CoLaN$_3$ [P$\bar{1}$, No. 2], (100) surface, 16.2 Å slab
functional: DFT (r2SCAN)
theoretical energy gap: 0.57 eV

ordered Sc$_{0.5}$Al$_{0.5}$N [Pm, No. 6], neutral V$_{Al}$ center (site 4 of 4), 32 atoms per supercell, pure elements as reference
functional: DFT-PBEsol
defect formation enthalpy ΔH$_f$: 8.45 eV

tetragonal TiSrO$_3$ [I4/mcm, No. 140], Ni$_{Ti}$ center, sublattice concentration 1/8
functional: DFT (r2SCAN)
a: 5.501 Å
c-axis lattice parameter: 7.799 Å
⟨d$_{NN}$⟩ (dopant site, 6-fold coordination): 1.902 Å
relative change in volume per atom: -1.485 %

CaTi2O4-type Al$_2$MgO$_4$, Ni$_{Mg}$ center, sublattice concentration 1/6
functional: hybrid DFT (HSE06)
theoretical widest gap in the density of states around E$_F$: 4.839 eV
theoretical E$_{LUMO}$ − E$_{HOMO}$: 4.839 eV
total magnetic moment per cell: 2 μ_B
maximum atom-resolved spin moment: 1.714 μ_B